According to a symmetry test for piezoelectricity, K2NaPO4 (space group Pnma, orthorhombic) has a largest harvesting figure e31,f²/ε of 0.0 GPa, a hydrostatic piezoelectric coefficient of 0.0 pC/N, a largest piezoelectric shear coefficient of 0.0 pC/N and a largest coupling of a shear thickness vibration of 0.0 %.